Simulation summary

Calculations on β-GaN with PET-OMAD-S (machine-learned potential) yield a K0 of 180 GPa. When GaN (hexagonal) is measured, the bulk modulus is 210 GPa (derived from measured elastic constants, Brillouin scattering).
With DFT (LDA), we obtain for tetragonal ordered Sc₀.₅In₀.₅N [P4/mmm, No. 123] (remark: doubtful) a hole effective mass mh* harmonically averaged over directions of 0.517 m0.
With DFT-HSE06, we obtain for orthorhombic In₂GaAlAs₄ [Pmm2, No. 25] ((100) plane strained biaxially by -0.8%) a theoretical energy band gap of 1.16 eV.
Calculations on monoclinic In₂GeSiO₇ [Cm, No. 8] ((001) plane strained biaxially by +1.5%) with DFT-r2SCAN yield a conduction-band effective mass of 0.32 m0.
Calculations on Ta3NbC4 [P2/c] with SevenNet-l3i5 (machine-learned potential) yield a cell volume per atom of 11.3 Å3/atom.
With DFT-r2SCAN, we obtain for TaMo3N4 [C2/m] an enthalpy of formation of -0.65 eV/atom.
With PET-OMat-S (machine-learned potential), we obtain for Ti2MoN3 [P-3m1] a cell volume per atom of 9.7 Å3/atom.
With CHGNet 0.3.0 (machine-learned potential), we obtain for tetragonal ordered Hf₀.₇₅Zr₀.₂₅O₂ [P-42m, No. 111] ((001) plane strained biaxially by +2.4%) a cell volume per atom of 11.8 Å3/atom.